Crystal	System	Method	Remark	Effective polar vibrational mode frequency [cm⁻¹]
tetragonal P42/nmc Hf0.5Zr0.5O2 co-doped with Al on 6.25% of cation sites and H on 3.12% of anion sites	stress-free, one quasi-random Hf15Zr15Al2O62H2 cell	r²SCAN+rVV10	the tetragonal cell is distorted, and is tetragonal only on average; the cell is held, and may deform if free	215